monoclinic BaAgNiF6 in C2, #5 / r2SCAN+U / elastic constant (C46): -7.5 GPa
orthorhombic BaMg4Ga2 in Cmmm, #65 / r2SCAN meta-GGA / elastic constant (C44): 39.0 GPa / elastic constant (C55): 28.4 GPa / elastic constant (C66): 38.3 GPa
sigma-Nb2Al / r2SCAN meta-GGA / elastic constant (C11): 294 GPa / elastic constant (C12): 96.7 GPa / elastic constant (C13): 103 GPa / elastic constant (C33): 306 GPa / elastic constant (C44): 81.6 GPa / elastic constant (C66): 88.2 GPa
cubic TiRhPtCu in F-43m, #216 / r2SCAN meta-GGA / elastic constant (C11): 219 GPa / elastic constant (C12): 221 GPa / elastic constant (C44): 115 GPa
SrBi2Se4 in R-3m / r2SCAN+rVV10 / elastic constant (C11): 81.8 GPa / elastic constant (C12): 23.6 GPa / elastic constant (C13): 22.2 GPa / elastic constant (C33): 41.8 GPa / elastic constant (C44): 22.5 GPa / elastic constant (C14): 11.1 GPa
orthorhombic Mg2Rh3Zn in Cmmm, #65 / r2SCAN meta-GGA / elastic constant (C44): 90.9 GPa / elastic constant (C55): 87.7 GPa / elastic constant (C66): 52.3 GPa
monoclinic Ge(SO3)2 in P21/c, #14 / r2SCAN meta-GGA / elastic constant (C11): 184 GPa / elastic constant (C12): 39.3 GPa / elastic constant (C13): 29.0 GPa / elastic constant (C22): 36.3 GPa / elastic constant (C23): 34.2 GPa / elastic constant (C33): 76.8 GPa
orthorhombic CaLaSi in Pnma, #62 / r2SCAN meta-GGA / elastic constant (C44): 31.1 GPa / elastic constant (C55): 26.5 GPa / elastic constant (C66): 41.5 GPa
Mg8Au2Al in Imm2 / r2SCAN meta-GGA / elastic constant (C11): 113 GPa / elastic constant (C12): 51.8 GPa / elastic constant (C13): 14.1 GPa / elastic constant (C22): 68.7 GPa / elastic constant (C23): 60.9 GPa / elastic constant (C33): 98.7 GPa
orthorhombic Sr3Cu4Zn4 in Immm, #71 / r2SCAN meta-GGA / elastic constant (C44): 19.8 GPa / elastic constant (C55): 18.5 GPa / elastic constant (C66): 11.0 GPa
MoMnNi2 in I4/mmm / r2SCAN meta-GGA / elastic constant (C11): 235 GPa / elastic constant (C12): 163 GPa / elastic constant (C13): 160 GPa / elastic constant (C33): 306 GPa / elastic constant (C44): 141 GPa / elastic constant (C66): 145 GPa
monoclinic Co2(AsO4)Cl in P21/m, #11 / r2SCAN+U / elastic constant (C46): 6.1 GPa
trigonal La2YSe3 in P-3m1, #164 / r2SCAN+rVV10 / elastic constant (C11): 124 GPa / elastic constant (C12): 41.2 GPa / elastic constant (C13): 70.2 GPa / elastic constant (C33): 101 GPa / elastic constant (C44): 64.5 GPa / elastic constant (C14): 33.0 GPa
Mg8In2Sn in C2/m / r2SCAN meta-GGA / elastic constant (C44): 19.9 GPa / elastic constant (C55): 16.0 GPa / elastic constant (C66): 22.2 GPa / elastic constant (C15): 1.7 GPa / elastic constant (C25): 2.3 GPa / elastic constant (C35): -0.8 GPa
GaTiF6 in P-1 / r2SCAN+U / elastic constant (C45): -3.1 GPa / elastic constant (C46): -13.0 GPa / elastic constant (C56): -28.7 GPa
orthorhombic SrCaHf2O6 in Pmc21, #26 / r2SCAN meta-GGA / elastic constant (C44): 106 GPa / elastic constant (C55): 101 GPa / elastic constant (C66): 91.6 GPa
orthorhombic ruthenia in Pbcn, #60 / r2SCAN meta-GGA / elastic constant (C44): 80.2 GPa / elastic constant (C55): 147 GPa / elastic constant (C66): 158 GPa
MgFeRh in P4/nmm / r2SCAN meta-GGA / elastic constant (C11): 203 GPa / elastic constant (C12): 58.4 GPa / elastic constant (C13): 66.2 GPa / elastic constant (C33): 105 GPa / elastic constant (C44): 81.1 GPa / elastic constant (C66): 82.3 GPa
orthorhombic TiIr in Cmmm, #65 / r2SCAN meta-GGA / elastic constant (C11): 367 GPa / elastic constant (C12): 201 GPa / elastic constant (C13): 146 GPa / elastic constant (C22): 383 GPa / elastic constant (C23): 144 GPa / elastic constant (C33): 444 GPa
monoclinic gadolinium disulfide in P21/c, #14 / r2SCAN meta-GGA / elastic constant (C44): 60.6 GPa / elastic constant (C55): 38.3 GPa / elastic constant (C66): 41.1 GPa / elastic constant (C15): 0.4 GPa / elastic constant (C25): 3.9 GPa / elastic constant (C35): 8.2 GPa
VNi4P16 in C2/c / r2SCAN meta-GGA / elastic constant (C44): 82.9 GPa / elastic constant (C55): 98.9 GPa / elastic constant (C66): 92.1 GPa / elastic constant (C15): 7.2 GPa / elastic constant (C25): -6.2 GPa / elastic constant (C35): -0.2 GPa
cubic ZrNi4Ag in F-43m, #216 / r2SCAN meta-GGA / elastic constant (C11): 294 GPa / elastic constant (C12): 137 GPa / elastic constant (C44): 101 GPa
YAgSe2 in P-421m / r2SCAN meta-GGA / elastic constant (C11): 92.1 GPa / elastic constant (C12): 45.2 GPa / elastic constant (C13): 43.2 GPa / elastic constant (C33): 81.8 GPa / elastic constant (C44): 28.9 GPa / elastic constant (C66): 42.1 GPa
triclinic CsSbO(OH)4 in P-1, #2 / r2SCAN meta-GGA / elastic constant (C24): -1.4 GPa / elastic constant (C25): 1.8 GPa / elastic constant (C26): 4.0 GPa / elastic constant (C34): -7.8 GPa / elastic constant (C35): -3.9 GPa / elastic constant (C36): 5.1 GPa
orthorhombic Ba2MgAgZn2 in Ibam, #72 / r2SCAN meta-GGA / elastic constant (C44): 7.5 GPa / elastic constant (C55): 20.4 GPa / elastic constant (C66): 15.3 GPa
monoclinic Y2Cu3Zn in Cm, #8 / r2SCAN meta-GGA / elastic constant (C44): 22.0 GPa / elastic constant (C55): 27.0 GPa / elastic constant (C66): 22.7 GPa / elastic constant (C15): 5.3 GPa / elastic constant (C25): 12.4 GPa / elastic constant (C35): -1.7 GPa
monoclinic CuH4P2O6 in P21/c, #14 / r2SCAN meta-GGA / elastic constant (C11): 62.8 GPa / elastic constant (C12): 23.9 GPa / elastic constant (C13): 20.5 GPa / elastic constant (C22): 39.0 GPa / elastic constant (C23): 20.6 GPa / elastic constant (C33): 69.8 GPa
RbAu(IO3)4 in C2 / r2SCAN meta-GGA / elastic constant (C44): 14.2 GPa / elastic constant (C55): 21.2 GPa / elastic constant (C66): 13.4 GPa / elastic constant (C15): -1.0 GPa / elastic constant (C25): -5.1 GPa / elastic constant (C35): 7.9 GPa
monoclinic C12H13NOS in P21, #4 / r2SCAN+rVV10 / elastic constant (C11): 16.8 GPa / elastic constant (C12): 8.5 GPa / elastic constant (C13): 10.3 GPa / elastic constant (C22): 12.4 GPa / elastic constant (C23): 6.8 GPa / elastic constant (C33): 17.6 GPa
GeSiSe3 in P-31m / r2SCAN+rVV10 / elastic constant (C11): 101 GPa / elastic constant (C12): 33.8 GPa / elastic constant (C13): 11.7 GPa / elastic constant (C33): 39.6 GPa / elastic constant (C44): 6.4 GPa / elastic constant (C15): 4.2 GPa
orthorhombic La3PS6 in Cmc21, #36 / r2SCAN+rVV10 / elastic constant (C44): 14.5 GPa / elastic constant (C55): 8.2 GPa / elastic constant (C66): 21.9 GPa
monoclinic K4Ge(P2S6)2 in C2/c, #15 / r2SCAN+rVV10 / elastic constant (C46): 0.5 GPa